Within r2SCAN, Li7Mg2 [P-31m] is found to have a total magnetic moment per atom of 0.00 μB per atom.
Within r2SCAN, Cd2HfO4 [C2/m] is found to have a volume per atom of 13.5 Å^3/atom.